DFT results

Task: estimate the DFT (r2SCAN) result for Sr4Ga6O12Te in I-43m, no. 217.
Answer: lowest optical-branch frequency at the BZ center (negative for an imaginary mode) -31.26 cm^-1

Q: What does hybrid DFT (HSE06) give for Ag2MnSiS3Se in Cm, no. 8?
A: The lowest optical-branch frequency at the BZ center (negative for an imaginary mode) is 45.08 cm^-1.